DFT results

Task: estimate the MACE-MPA-0+D3(BJ) (machine-learned potential) result for Cl6Rb2Zr in No. 87.
Answer: C44 5.80 GPa, Poisson's ratio (Voigt–Reuss–Hill average) 0.332, longitudinal wave velocity of the polycrystalline aggregate 2.774 km s⁻¹, isotropic aggregate V_S 1.390 km s⁻¹ and Debye temperature from elastic wave velocities 149.8 K

Task: estimate the DFT-LDA result for a (10-10)-oriented slab of GeMn2 (film thickness ~14 Å).
Answer: WF 4.62 eV